## PtMn3Nb2 (R-3m), Zn_Pt defect, on 1 of 4 sublattice sites
r2SCAN+SOC results
density of electronic states g(E) within roughly 0.4 eV on either side of the Fermi level: 1.019 states/eV per atom

## AlRh2Mg2 (P4/mbm)
HISS results
density of electronic states g(E) within roughly 0.4 eV on either side of the Fermi level: 0.198 states/eV per atom

## VIr2Co (P4/mmm), Nb substituting for V, 1 in 8
DFT-PBEsol results
density of electronic states g(E) within roughly 0.4 eV on either side of the Fermi level: 0.699 states/eV per atom

## Pt5TiP (P4/mmm)
DFT-HSE06 results
density of electronic states g(E) within roughly 0.4 eV on either side of the Fermi level: 0.417 states/eV per atom

## AlMg3Ba2 (R-3m)
DFT-PBEsol results
density of electronic states g(E) within roughly 0.4 eV on either side of the Fermi level: 0.806 states/eV per atom

## Zn6IrBa2 (P-3m1)
BLYP results
density of electronic states g(E) within roughly 0.4 eV on either side of the Fermi level: 0.526 states/eV per atom

## Ni4Co2FeMn (P-4m2), Cu_Mn defect, on 1 of 4 sublattice sites
DFT-r2SCAN results
density of electronic states g(E) within roughly 0.4 eV on either side of the Fermi level: 0.699 states/eV per atom
near-E_F spin polarization: -56.10 %
M_tot per cell: 47.24 μB
maximum site-projected spin moment: 3.565 μB

## WTiO4 (I-4m2), F substituting for O (next to 2 Ti and 1 W), 12.5% F
r2SCAN+SOC results
density of electronic states g(E) within roughly 0.4 eV on either side of the Fermi level: 0.185 states/eV per atom

## CoIrW2 (P4/mmm), Ni_Co defect, on 1 of 8 sublattice sites
DFT-PBEsol results
density of electronic states g(E) within roughly 0.4 eV on either side of the Fermi level: 0.578 states/eV per atom

## Y2PdCuAl4 (Amm2), Ni substituting for Cu, 1 in 4
DFT-r2SCAN results
density of electronic states g(E) within roughly 0.4 eV on either side of the Fermi level: 0.324 states/eV per atom

## Hf3Zr3Al2C2 (Cm)
v2-sregTM results
density of electronic states g(E) within roughly 0.4 eV on either side of the Fermi level: 0.625 states/eV per atom

## InAu5Ca4 (P4/mmm), Au_Ca^0 defect (14-fold site), calculated in a cell of 40 atoms
DFT-HSE06 results
density of electronic states g(E) within roughly 0.4 eV on either side of the Fermi level: 0.431 states/eV per atom

## MgCu4Sn-type Ni4YMg, V_Mg^0 defect, calculated in a cell of 24 atoms
DFT-HSE06 results
density of electronic states g(E) within roughly 0.4 eV on either side of the Fermi level: 0.549 states/eV per atom

## Y2LaMg9 (R-3m)
HSEsol results
density of electronic states g(E) within roughly 0.4 eV on either side of the Fermi level: 0.694 states/eV per atom

## WRu2Pt (P4/mmm)
WC results
density of electronic states g(E) within roughly 0.4 eV on either side of the Fermi level: 0.615 states/eV per atom

## BiSr5As2 (Fmmm), Ge_As defect, on 1 of 8 sublattice sites
DFT-HSE06 results
density of electronic states g(E) within roughly 0.4 eV on either side of the Fermi level: 0.268 states/eV per atom